Formula; Case; Theory; Remark; Result
a-InZnO (In:Zn = 1:3); In atom (bonded to 6 O at 2.09 to 2.40 Å), no defects, quench #1; r2SCAN with semicore states; "such values missed their lab check, which had only other elements; a learned potential made the glass"; ¹¹⁵In NQCC (C_Q) 302 MHz
a-InZnO (In:Zn = 1:2); "In atom (bonded to 5 O; to 6 O without the defect; 3.66 Å from the defect) at an O vacancy holding two H (charge +2; as one H on metal and a hydroxyl; the missing O was bonded to 2 In and 2 Zn; nearest metals Zn at 1.9 Å, In at 2.0 Å, In at 2.3 Å, Zn at 3.0 Å and Zn at 3.5 Å)"; DFT-r2SCAN; "such values missed their lab check, which had only other elements; a learned potential made the glass"; "¹¹⁵In NQCC (C_Q) 355 MHz; EFG asymmetry parameter η 0.64"
a-InGaO (In:Ga = 3:1); "In atom (bonded to 4 O; to 5 O without the defect; 2.61 Å from the defect) at an O vacancy (charge 0; the missing O was bonded to 2 In and 1 Ga; nearest metals Ga at 1.6 Å, In at 2.2 Å, In at 2.6 Å, Ga at 3.0 Å and In at 3.6 Å)"; DFT-r2SCAN; "such values missed their lab check, which had only other elements; a learned potential made the glass"; "¹¹⁵In NQCC (C_Q) -322 MHz; EFG asymmetry parameter η 0.67"
low-density amorphous InGaZnO₄ (5.53 g/cm³); "In atom (bonded to 6 O; 3.68 Å from the defect) at an O vacancy (charge +2; the missing O was bonded to 3 In and 1 Ga; nearest metals In at 1.7 Å, Ga at 2.5 Å, In at 2.5 Å, In at 2.6 Å and Zn at 3.0 Å)"; HSE06 on r2SCAN geometries; "such values missed their lab check, which had only other elements; a learned potential made the glass; includes a lasting rearrangement of the glass"; ¹¹⁵In NQCC (C_Q) 290 MHz
amorphous In-Ga oxide (In:Ga = 1:5); "In atom (with a share of the trapped electrons; neighbours O at 2.15, 2.15, 2.28 and 2.35 Å; nearest metal In at 2.94 Å; 2.03 Å from the defect) at an O vacancy (charge 0; the missing O was bonded to 2 In and 2 Ga; nearest metals In at 2.0 Å, In at 2.0 Å, Ga at 2.1 Å, Ga at 2.5 Å and Ga at 3.1 Å)"; LAK on r2SCAN geometries; "such values missed their lab check, which had only other elements; a learned potential made the glass"; "¹¹⁵In NQCC (C_Q) 260 MHz; EFG asymmetry parameter η 0.75"
amorphous In-Ga-Zn-O (In:Ga:Zn = 4:2:3); "In atom (bonded to 5 O; 3.82 Å from the defect) at an O vacancy holding one H (charge -1; as H on metal; the missing O was bonded to 2 In and 2 Zn; nearest metals Zn at 1.8 Å, Zn at 1.9 Å, In at 2.1 Å, In at 2.5 Å and Zn at 3.6 Å)"; HSE06 on r2SCAN geometries; "such values missed their lab check, which had only other elements; a learned potential made the glass; it may ionize in a larger cell; metals trap two of the electrons, and in HSE06 such forms are almost never as stable as charge +1"; ¹¹⁵In NQCC (C_Q) 231 MHz
a-InZnO (In:Zn = 2:1); In atom (bonded to 6 O at 2.07 to 2.52 Å), no defects, quench #2; LAK on r2SCAN geometries; "such values missed their lab check, which had only other elements; a learned potential made the glass"; ¹¹⁵In NQCC (C_Q) -275 MHz
amorphous In-Ga-Zn-O (In:Ga:Zn = 1:2:1); "In atom (bonded to 6 O; 3.55 Å from the defect) at an O vacancy (charge +2; the missing O was bonded to 2 In and 1 Ga; nearest metals In at 2.4 Å, Ga at 2.6 Å, Ga at 2.8 Å, In at 3.0 Å and Ga at 3.2 Å)"; DFT-r2SCAN; "such values missed their lab check, which had only other elements; a learned potential made the glass"; "¹¹⁵In NQCC (C_Q) -141 MHz; EFG asymmetry parameter η 0.55"
amorphous In-Ga-Zn oxide (In:Ga:Zn = 3:1:2); "In atom (bonded to 5 O; 3.86 Å from the defect) at an O vacancy holding two H (charge +2; as one H on metal and a hydroxyl; the missing O was bonded to 2 In and 1 Ga; nearest metals In at 2.1 Å, In at 2.4 Å, Ga at 2.4 Å, Ga at 3.2 Å and Zn at 3.5 Å)"; LAK on r2SCAN geometries; "such values missed their lab check, which had only other elements; a learned potential made the glass"; ¹¹⁵In NQCC (C_Q) 147 MHz
amorphous In-Ga-Zn-O (In:Ga:Zn = 4:1:1); "In atom (bonded to 5 O; to 4 O without the defect; 2.76 Å from the defect) at interstitial H (charge -1; as a hydroxyl; nearest metals In at 2.4 Å, In at 2.5 Å, In at 2.8 Å, In at 2.9 Å and In at 2.9 Å)"; LAK on r2SCAN geometries; "such values missed their lab check, which had only other elements; a learned potential made the glass; it may ionize in a larger cell; metals trap two of the electrons, and in HSE06 such forms are almost never as stable as charge +1; includes a lasting rearrangement of the glass"; ¹¹⁵In NQCC (C_Q) -126 MHz
amorphous In-Zn oxide (In:Zn = 5:1); "In atom (bonded to 5 O; 3.84 Å from the defect) at an O vacancy (charge +2; the missing O was bonded to 3 In; nearest metals In at 2.0 Å, In at 2.3 Å, In at 2.7 Å, In at 3.2 Å and In at 3.3 Å)"; HSE06 on r2SCAN geometries; "such values missed their lab check, which had only other elements; a learned potential made the glass"; ¹¹⁵In NQCC (C_Q) -373 MHz
amorphous In-Ga-Zn-O (In:Ga:Zn = 5:1:3); "In atom (bonded to 5 O; to 6 O without the defect; 3.84 Å from the defect) at an O vacancy holding one H (charge +1; as H on metal; the missing O was bonded to 3 In and 1 Zn; nearest metals In at 1.9 Å, In at 2.5 Å, In at 2.5 Å, Zn at 2.6 Å and In at 3.3 Å)"; DFT-r2SCAN; "such values missed their lab check, which had only other elements; a learned potential made the glass; includes a lasting rearrangement of the glass"; "¹¹⁵In NQCC (C_Q) -207 MHz; EFG asymmetry parameter η 0.28"
amorphous In-Ga-Zn oxide (In:Ga:Zn = 3:1:1); In atom (bonded to 6 O at 2.05 to 2.45 Å), defect-free, quenched sample 2; HSE06 on r2SCAN geometries; "such values missed their lab check, which had only other elements; a learned potential made the glass"; ¹¹⁵In NQCC (C_Q) 279 MHz
a-InGaO (In:Ga = 2:1); In atom (bonded to 6 O at 2.10 to 2.24 Å), no defects, quench #1; r2SCAN with semicore states; "such values missed their lab check, which had only other elements; a learned potential made the glass; the sign means little, as η is near 1"; ¹¹⁵In NQCC (C_Q) -127 MHz
amorphous In-Ga-Zn-O (In:Ga:Zn = 10:1:1); "In atom (bonded to 5 O; 3.47 Å from the defect) (the lower in coupling of 2 such) at interstitial H (charge -1; as a hydroxyl; nearest metals Zn at 2.5 Å, In at 2.6 Å, In at 2.6 Å, In at 3.0 Å and In at 3.3 Å)"; DFT-r2SCAN; "such values missed their lab check, which had only other elements; a learned potential made the glass; it may ionize in a larger cell; metals trap two of the electrons, and in HSE06 such forms are almost never as stable as charge +1; the sign means little, as η is near 1"; "¹¹⁵In NQCC (C_Q) -241 MHz; EFG asymmetry parameter η 0.93"
amorphous In-Ga-Zn-O (In:Ga:Zn = 2:1:1); In atom (bonded to 5 O at 2.07 to 2.19 Å), no defects, quench #5; r2SCAN with semicore states; "such values missed their lab check, which had only other elements; a learned potential made the glass; the sign means little, as η is near 1"; ¹¹⁵In NQCC (C_Q) -217 MHz
amorphous In-Ga-Zn-O (In:Ga:Zn = 1:4:1); "In atom (bonded to 5 O; 3.93 Å from the defect) at interstitial H (charge -1; as a hydroxyl; nearest metals Ga at 2.4 Å, Ga at 2.5 Å, In at 2.6 Å, Ga at 2.7 Å and In at 2.9 Å)"; LAK on r2SCAN geometries; "such values missed their lab check, which had only other elements; a learned potential made the glass; metals trap two of the electrons, and in HSE06 such forms are almost never as stable as charge +1; includes a lasting rearrangement of the glass"; ¹¹⁵In NQCC (C_Q) 214 MHz
amorphous In-Ga-Zn-O (In:Ga:Zn = 1:1:2); "In atom (bonded to 5 O; 2.34 Å from the defect) at an O vacancy (charge +2; the missing O was bonded to 1 In, 1 Ga and 2 Zn; nearest metals Zn at 1.8 Å, In at 2.3 Å, Zn at 2.5 Å, Zn at 3.0 Å and Ga at 3.1 Å)"; LAK on r2SCAN geometries; "such values missed their lab check, which had only other elements; a learned potential made the glass; includes a lasting rearrangement of the glass"; ¹¹⁵In NQCC (C_Q) 390 MHz
amorphous In2O3; "In atom (with a share of the trapped electrons; neighbours O at 2.12, 2.17, 2.23 and 2.30 Å; nearest metal In at 3.02 Å; 2.59 Å from the defect) at interstitial H (charge -1; as a hydroxyl; nearest metals In at 2.6 Å, In at 2.7 Å, In at 2.7 Å, In at 2.8 Å and In at 2.9 Å)"; LAK on r2SCAN geometries; "such values missed their lab check, which had only other elements; a learned potential made the glass; it may ionize in a larger cell; metals trap two of the electrons, and in HSE06 such forms are almost never as stable as charge +1"; "¹¹⁵In NQCC (C_Q) -215 MHz; EFG asymmetry parameter η 0.57"
a-InZnO (In:Zn = 1:1); "In atom (bonded to 6 O; 3.76 Å from the defect) at an O vacancy holding two H (charge 0; as two H on metals; the missing O was bonded to 2 In and 1 Zn; nearest metals Zn at 1.9 Å, In at 2.0 Å, In at 2.1 Å, In at 3.1 Å and In at 3.4 Å)"; LAK on r2SCAN geometries; "such values missed their lab check, which had only other elements; a learned potential made the glass; includes a lasting rearrangement of the glass"; ¹¹⁵In NQCC (C_Q) 149 MHz
amorphous In-Ga-Zn oxide (In:Ga:Zn = 2:3:1); "In atom (with a share of the trapped electrons; neighbours O at 2.15, 2.17, 2.18, 2.22 and 2.31 Å; nearest metal Ga at 2.84 Å; 2.53 Å from the defect) at an O vacancy holding one H (charge -1; as H on metal; the missing O was bonded to 1 In and 2 Ga; nearest metals Ga at 1.6 Å, Ga at 2.2 Å, In at 2.5 Å, Ga at 2.7 Å and Ga at 3.5 Å)"; LAK on r2SCAN geometries; "such values missed their lab check, which had only other elements; a learned potential made the glass; it may ionize in a larger cell; metals trap two of the electrons, and in HSE06 such forms are almost never as stable as charge +1"; "¹¹⁵In NQCC (C_Q) 174 MHz; EFG asymmetry parameter η 0.77"
amorphous In-Ga-Zn-O (In:Ga:Zn = 2:1:2); "In atom (neighbours O at 2.03, 2.04, 2.07 and 2.08 Å; nearest metal Ga at 3.01 Å; 2.4 Å from the defect) at an O vacancy (charge +2; the missing O was bonded to 2 In and 1 Zn; nearest metals In at 2.3 Å, In at 2.4 Å, Zn at 2.8 Å, In at 2.8 Å and In at 3.1 Å)"; LAK on r2SCAN geometries; "such values missed their lab check, which had only other elements; a learned potential made the glass"; "¹¹⁵In NQCC (C_Q) -227 MHz; EFG asymmetry parameter η 0.50"
amorphous In-Ga-Zn-O (In:Ga:Zn = 5:1:6); "In atom (bonded to 6 O; 2.61 Å from the defect) at interstitial H (charge -1; as a hydroxyl; nearest metals Zn at 2.4 Å, In at 2.6 Å, In at 2.8 Å, In at 2.9 Å and In at 3.1 Å)"; LAK on r2SCAN geometries; "such values missed their lab check, which had only other elements; a learned potential made the glass; metals trap two of the electrons, and in HSE06 such forms are almost never as stable as charge +1; includes a lasting rearrangement of the glass"; ¹¹⁵In NQCC (C_Q) -256 MHz
amorphous In-Ga-Zn oxide (In:Ga:Zn = 1:3:2); "In atom (bonded to 5 O; 2.97 Å from the defect) at interstitial H (charge -1; as a hydroxyl; nearest metals Zn at 2.5 Å, In at 2.7 Å, Ga at 2.8 Å, In at 2.8 Å and In at 3.0 Å)"; HSE06 on r2SCAN geometries; "such values missed their lab check, which had only other elements; a learned potential made the glass; metals trap two of the electrons, and in HSE06 such forms are almost never as stable as charge +1; includes a lasting rearrangement of the glass"; ¹¹⁵In NQCC (C_Q) 266 MHz